Calculated properties

a free-standing (100) film of 8 cation layers cut from polar orthorhombic (Pca21) HfO2 (polar axis c, with 2 H2O taken up on each face per 25 Å² cell) was studied in PBEsol on r²SCAN+rVV10 geometries (remark: not checked against measurements), where its energy above the monoclinic bulk (space group P21/c), with H2O referenced to the free molecule at 0 K equals 25.5 meV per cation and its ΔE_bulk of the parent phase relative to the m-phase (P21/c) equals 60.0 meV per cation.

a free-standing (100) film of 8 cation layers cut from tetragonal (P42/nmc) ZrO2 (indexed on a 3.6 × 3.6 × 5.2 Å cell, with 5 H2O taken up on each face per 37 Å² cell) was studied in r²SCAN+rVV10 (remark: not checked against measurements), where its energy above the monoclinic bulk (space group P21/c), with H2O referenced to the free molecule at 0 K equals -169.5 meV per cation and its ΔE_bulk of the parent phase relative to the m-phase (P21/c) equals 60.9 meV per cation.

Within PBEsol on r²SCAN+rVV10 geometries, a slab model of the orthorhombic Pca21 Hf0.5Zr0.5O2 (010) surface (free-standing, 8 cation layers) (polar axis c, Hf and Zr in alternate planes, with 2 H2O taken up on each face per 27 Å² cell) (remark: not checked against measurements) is found to have an energy above the monoclinic bulk (space group P21/c), with H2O referenced to the free molecule at 0 K of 25.3 meV per cation and a ΔE_bulk of the parent phase relative to the m-phase (P21/c) of 55.2 meV per cation.